- hexagonal Zr5Al3C (space group P6_3/mcm), relaxed using the r2SCAN functional: r2SCAN mean Fermi velocity 3.93 ×10⁵ m/s
- SiClF3* ⟶ SiClF2* + F* at the Si-terminated (011) facet of RhSi (MnP structure type, lattice constants b < a < c): harmonic transition-state theory on r2SCAN+rVV10//rev-vdW-DF2 (remark: the same calculation in rev-vdW-DF2 missed its lab check on barriers) log10 of the forward rate constant in s⁻¹ (200 °C) 4.4, log10 of the forward rate constant in s⁻¹ (300 °C) 5.8, log10 of the forward rate constant in s⁻¹ (400 °C) 6.7, log10 of the backward rate constant in s⁻¹ (300 °C, per site at unit coverages) -4.3, log10 of the reaction probability per collision from the gas (300 °C) -6.9